Computed values

Task: estimate the BEEF-vdW result for GaInMo2O6 in Pm, no. 6.
Answer: magnetization M 0.39 Bohr magnetons per atom

Q: What does r2SCANh give for Pt3CoO6 in Cmmm, no. 65 (at 2 GPa) (remark: not the ground state)?
A: The magnetization M is 0.30 Bohr magnetons per atom.

Task: estimate the SCAN+rVV10 result for Re2NiO8 in P-3m1, no. 164 (+3% biaxial strain in (0001), no Poisson relaxation).
Answer: magnetization M 0.18 Bohr magnetons per atom

Task: estimate the GGA-PBEsol result for FePbO3 in Pm-3m, no. 221.
Answer: magnetization M 0.69 Bohr magnetons per atom

Task: estimate the DFT-LDA result for CoPdAu2In in P3m1 (remark: not the ground state).
Answer: magnetization M 0.37 Bohr magnetons per atom

Q: What does HISS give for FeIr2Rh in I-4m2 (at 4 GPa)?
A: The magnetization M is 1.00 Bohr magnetons per atom.

Task: estimate the LDA (VWN) result for ScMnPb in P63/mmc.
Answer: magnetization M 0.85 Bohr magnetons per atom

Task: estimate the PBEsol+U+SOC result for NiP2O6 in C2/m, no. 12.
Answer: magnetization M 0.22 Bohr magnetons per atom